| formula | system | theory | Al–F distance (bond formed in the reaction) [Å] | Mayer bond order of the Al–F bond formed in the reaction |
|---|---|---|---|---|
| entrance-channel complex of the gas-phase WO(CH3)3F + Al(CH3)3 → WO(CH3)4 + Al(CH3)2F exchange reaction | singlet | ωB97X-D3(BJ) | 1.92 | 0.37 |